Calculated properties

* amorphous HfO2 with a surface OH density of 6.7 nm⁻², C atom (bonded to 3 H and C; one of 4 alike) of intact adsorbed SiH3(NiPr2), areal coverage of 0.84 per square nanometer: r2SCAN ΔSCF on r2SCAN+rVV10 geometries (remark: not checked against measurements; one small patch, and a learned potential made the glass) C 1s XPS chemical shift referenced to the C atom bonded to C and 3 H in the free SiH3(NiPr2) molecule -0.48 eV, ΔBE_initial-state(C 1s) vs. C bonded to 3 H and C in SiH3(NiPr2)(g) 0.26 eV
* OH-terminated α-cristobalite SiO2(101) bearing 4.9 single Si–OH groups per square nanometer, C atom (in C9H17HfN2O3; bonded to H, 2 C and Hf; one of 5 alike) of the adsorbed product of the step O-Hf(C5H5)(NMe2)2* + O3 → O-Hf(C5H5)(NMe2)(NMeCH2-OOOH)* (earlier: HfCp(NMe2)3 binds at O-H and loses NMe2 as HNMe2), areal coverage of 0.61 per square nanometer: PBEsol ΔSCF on r2SCAN+rVV10 geometries (remark: not checked against measurements; the product may have lower forms) ΔE_B(C 1s) vs. C bonded to H, 2 C and Hf in HfCp(NMe2)3(g) 0.30 eV